Calculated properties

amorphous In-Ga-O with In:Ga = 2:1, In atom (bonded to 7 O; 2.36 Å from the defect) at interstitial H (charge -1; as a hydroxyl; nearest metals In at 2.1 Å, In at 2.4 Å, In at 2.4 Å, In at 2.7 Å and In at 2.8 Å)
functional: r2SCAN
remark: not checked against measurements; a learned potential made the glass; the structure isn't a minimum in HSE06; it may ionize in a larger cell; metals trap two of the electrons, and in HSE06 such forms are almost never as stable as charge +1; without the cell's charged background, about 0.2 eV higher per unit of positive charge; with the core hole its sign may differ
initial-state In 1s core-level binding energy shift relative to the In average in the defect-free film: 0.08 eV
In 1s binding energy shift in the initial-state approximation, relative to the same atom without the defect: 0.11 eV